Au1 Co1 Zn2 (P4/mmm, tetragonal) was studied in r2SCAN, where its net spin moment equals 0.00 μ_B/atom.